Computed values

According to PBE+D3(BJ), the (11-20) surface of MgZn3S4 (space group P3m1) (9.6 Å film) has a conduction band minimum below the vacuum level of 3.32 eV.

According to PW91, MgCu2 (space group Fd-3m) has a density of states within about 0.4 eV of the Fermi energy of 0.376 states/eV per atom.